First-principles data

Task: estimate the HSE06 hybrid DFT result for Mo substituting for Ti (next to 4 Ga and 8 Ti) in orthorhombic Ti2Ga in Cmcm, no. 63 (1 in 24).
Answer: DOS within ~0.4 eV of E_F 0.560 states/eV per atom

Q: What does WC give for monoclinic NaAg2Tl3S6 in C2/m, no. 12?
A: The DOS within ~0.4 eV of E_F is 0.315 states/eV per atom.

Q: What does N12-SX give for cubic AgCu2 in Fd-3m, no. 227?
A: The DOS within ~0.4 eV of E_F is 0.253 states/eV per atom.

Task: estimate the vdW-DF3-opt1 result for tetragonal Ba9SrCa2 in P4/mmm, no. 123.
Answer: DOS within ~0.4 eV of E_F 1.504 states/eV per atom

Q: What does DFT (PBEsol) give for Heusler HfNi2Al in Fm-3m, no. 225?
A: The DOS within ~0.4 eV of E_F is 0.663 states/eV per atom.

Task: estimate the HSEsol result for orthorhombic Sc2PdCuAl4 in Amm2, no. 38.
Answer: DOS within ~0.4 eV of E_F 0.247 states/eV per atom

Task: estimate the BEEF-vdW result for Sn substituting for Hf in tetragonal HfTa2N in P4/nmm, no. 129 (1 in 8).
Answer: DOS within ~0.4 eV of E_F 0.703 states/eV per atom

Task: estimate the MS1 result for neutral antisite Cr on the B sublattice (site 2 of 3) in hexagonal chromium diboride in P63/mmc, no. 194 (48-atom cell).
Answer: DOS within ~0.4 eV of E_F 0.346 states/eV per atom

Task: estimate the DFT (PBEsol) result for hexagonal ZrCoHg in P-62m, no. 189.
Answer: DOS within ~0.4 eV of E_F 0.982 states/eV per atom, spin polarization around the Fermi energy -4.11 %, Voigt–Reuss–Hill shear modulus 27.43 GPa, VRH-averaged elastic modulus E 77.60 GPa, second-order elastic constant C11 177.8 GPa and second-order elastic constant C12 160.3 GPa

Task: estimate the WC result for Fe substituting for Co (site 5 of 5) in trigonal Ru2Rh3Co5 in P3m1, no. 156 (20% Fe).
Answer: DOS within ~0.4 eV of E_F 1.242 states/eV per atom, spin polarization around the Fermi energy -8.43 %, total magnetic moment per cell 9.292 μ_B and largest atomic spin magnetic moment 2.312 μ_B

Task: estimate the HSEsol result for Zr2AlN MAX phase.
Answer: DOS within ~0.4 eV of E_F 0.294 states/eV per atom

Task: estimate the r2SCAN+SOC result for tetragonal Ti10PtSb5 in I422, no. 97.
Answer: DOS within ~0.4 eV of E_F 0.829 states/eV per atom